Calculated properties

Cs2BiF6(111) surface (space group Fm-3m), slab thickness = 10.7 Å
functional: hybrid DFT (HSE06)
computed energy band gap: 0.0 eV

wurtzite-derived ZnTiN2(010) surface, slab thickness = 16.2 Å
functional: DFT-PBEsol
computed energy band gap: 1.9 eV

BiSbO3 (space group P21)
functional: TASK
computed energy band gap: 3.2 eV

Ru3Co5 (space group Pmm2)
functional: PBEsol+DMFT
computed energy band gap: 0.0 eV

ScAgSn(10-10) surface (space group P63mc), slab thickness = 15.8 Å
functional: DFT-PBEsol
computed energy band gap: 0.0 eV

Ca3Pd2In3Ge (space group P-62m), (10-10) surface, 13.1 Å film
functional: HSE12s
computed energy band gap: 0.0 eV

MnP-type ZrTe
functional: v2-sregTM
computed energy band gap: 0.0 eV

BeO2 (space group Pa-3)
functional: DD-r²SCANH
computed energy band gap: 8.2 eV

AgCu5Zn4 (space group P4/mmm)
functional: HSE12s
computed energy band gap: 0.0 eV

Zn3TeS2 (space group Cmc21)
functional: DFT (LDA)
computed energy band gap: 1.5 eV

ordered In0.25Al0.25Ga0.5As0.5P0.5 (space group Pm)
functional: OFR2
computed energy band gap: 1.2 eV

In4SnTe5(110) surface (space group I4/mmm), slab thickness = 12.4 Å
functional: HSE12s
computed energy band gap: 0.0 eV